DFT results

Task: estimate the r2SCAN+D3(BJ) result for CuAuS4Cl2 (space group C2).
Answer: hole effective mass (harmonic mean over directions) 1.609 m_e, highest zone-center phonon frequency of the computed cell 659.5 cm-1 and mixing energy relative to AuS2Cl and CuS2Cl in the C2221 structure 4.039 meV atom⁻¹

Task: estimate the r2SCAN result for Cs2TeBr4I2 (space group I4/mmm).
Answer: hole effective mass (harmonic mean over directions) 1.131 m_e

Task: estimate the PBEsol result for HgTl2SnI4 (space group C2/m).
Answer: hole effective mass (harmonic mean over directions) 0.464 m_e, GH 7.30 GPa, isotropic Young's modulus in the Voigt–Reuss–Hill (VRH) scheme 19.20 GPa, Poisson's ratio (Voigt–Reuss–Hill average) 0.315, polycrystalline longitudinal sound velocity 1.967 km s⁻¹ and aggregate shear-wave velocity VS 1.023 km s⁻¹

Task: estimate the PBEsol result for CaMg3H4P4 (space group P2).
Answer: hole effective mass (harmonic mean over directions) 0.430 m_e, GH 13.88 GPa, isotropic Young's modulus in the Voigt–Reuss–Hill (VRH) scheme 35.08 GPa, Poisson's ratio (Voigt–Reuss–Hill average) 0.263 and polycrystalline longitudinal sound velocity 4.712 km s⁻¹

Q: What does LDA give for chalcopyrite LiGaSe2?
A: The hole effective mass (harmonic mean over directions) is 0.414 m_e, the GH is 17.67 GPa, the isotropic Young's modulus in the Voigt–Reuss–Hill (VRH) scheme is 46.61 GPa, the elastic stiffness constant C11 is 58.27 GPa and the elastic stiffness constant C12 is 29.65 GPa.

Task: estimate the LDA result for Ca2CdSO6 (space group R-3).
Answer: hole effective mass (harmonic mean over directions) 2.286 m_e

Q: What does r2SCAN give for In4C2SSe (space group I-4)?
A: The hole effective mass (harmonic mean over directions) is 0.178 m_e.

Task: estimate the r2SCAN result for Cu2CdGeS2Se2 (space group Fmm2).
Answer: hole effective mass (harmonic mean over directions) 0.471 m_e

Task: estimate the PBEsol result for Mg3Cd3S5Se (space group P3m1).
Answer: hole effective mass (harmonic mean over directions) 0.521 m_e, GH 16.91 GPa, isotropic Young's modulus in the Voigt–Reuss–Hill (VRH) scheme 46.19 GPa, elastic stiffness constant C11 81.94 GPa and elastic stiffness constant C12 49.03 GPa

Task: estimate the r2SCAN result for Pb6CdTe7 (space group I4/mmm).
Answer: hole effective mass (harmonic mean over directions) 0.225 m_e

Task: estimate the r2SCAN result for Cd2Hg2S3Se (space group Amm2).
Answer: hole effective mass (harmonic mean over directions) 0.157 m_e

Task: estimate the HISS result for SrCaMgAsP (space group Cmc21).
Answer: hole effective mass (harmonic mean over directions) 0.383 m_e and mixing energy relative to SrCaMgP2 and SrCaMgAs2 in the Cmc21 structure 3.117 meV atom⁻¹